{"compound": "(110)-oriented ordered Mg0.75Hg0.25S surface", "space_group": "#215", "method": "r²SCAN", "surface energy [J/m2]": 0.56}
{"compound": "Be2MgF6", "space_group": "#96", "method": "HSE", "theoretical least direct gap [eV]": 9.48}
{"compound": "alpha-Mg2SiO4", "method": "r²SCAN", "energy of formation [eV/atom]": -3.08, "measured": "formation enthalpy = -2173 kJ/mol (forsterite, 298.15 K)"}
{"compound": "CsTh2Te3", "space_group": "P63/mmc", "method": "r²SCAN", "density [g/cm³]": 7.16, "energy above competing phases [meV/atom]": -13, "cohesive energy [eV/atom]": 4.61, "states at Fermi level [per eV per atom]": 0.47}